DFT results

Q: What does HSE give for Cl_O in a-InGaZnO$_{4}$ (oxygen position formerly bound to zinc (1.91 Å) and indium (2.16, 2.16, 2.29 Å), electron chemical potential at the CBM, atomic references ½Cl$_{2}$ and ½O$_{2}$) (remark: a learned potential made the glass; not checked against measurements; one site in one model)?
A: The formation energy (charge +1) is 2.69 eV and the formation energy (charge -1) is 4.45 eV.

Q: What does r²SCAN+rVV10//rev-vdW-DF2 give for atomic Si adsorbed on Mo(110) precovered with 16.9 Si per nm² (1.12 nm² cell) (remark: the same calculation in rev-vdW-DF2 missed its lab check on clean surfaces)?
A: The formation energy (against SiH4(g) and H2(g)) is 0.37 eV and the change in adsorption energy from the clean surface (positive if weaker) is 1.56 eV.

Task: estimate the optB88-vdW//rev-vdW-DF2 result for Si(CH$_{3}$)$_{3}$ on Ru(0001) (remark: the same calculation in rev-vdW-DF2 missed its lab check).
Answer: formation energy (against CH4(g), SiH4(g) and H2(g)) -0.42 eV